formula	case	functional	remark	result
amorphous In2O3	O atom (bonded to 3 In; 2.79 Å from the defect) at an O vacancy holding two H (charge 0; as two H on metals; the missing O was bonded to 4 In; nearest metals In at 2.1 Å, In at 2.2 Å, In at 2.4 Å, In at 2.9 Å and In at 3.9 Å)	DFT (r2SCAN)	such values missed their lab check; a learned potential made the glass	C_Q(¹⁷O) 5.12 MHz; EFG asymmetry parameter η 0.87
wurtzite-type Al0.75Sc0.25N containing Hf at 6.25% of cation sites and charge-balancing cation vacancies at 2.08% of cation sites	(0001) film at -3% biaxial strain, one quasi-random Al32Sc12Hf3N48 cell, lowest unconstrained path found for polarization reversal in 48 formula units	r2SCAN+rVV10	not checked against measurements	transition-state energy for polarization switching, relative to the initial polar state 78.3 meV per formula unit